{"formula": "amorphous InGaZnO4 (cooled at 3 K/ps)", "case": "Zn atom (bonded to 4 O at 1.95 to 2.05 Å), defect-free, quenched sample 7", "xc": "LAK on r2SCAN geometries", "remark": "such values missed their lab check; a learned potential made the glass; the sign means little, as η is near 1", "quadrupole coupling C_Q of ⁶⁷Zn [MHz]": -19.1}